Task: estimate the r²SCAN result for LiSiB (P-6m2).
Answer: atomic volume 10.5 Å³ per atom

Q: What does r2SCAN+rVV10 give for Zn$_2$InNbN$_4$ (I$\bar{4}$2m, No. 121)?
A: The calculated density is 6.25 g cm⁻³, the formation energy with respect to competing phases is 10 meV/atom and the E$_{coh}$ per atom is 4.52 eV per atom.

Task: estimate the HSE06 result for FrLaF$_4$ (Pnma, No. 62).
Answer: calculated E$_g$ 8.21 eV

Task: estimate the r²SCAN result for Ra$_9$Pd$_6$O$_2$ (R$\bar{3}$, No. 148).
Answer: atomic volume 33.4 Å³ per atom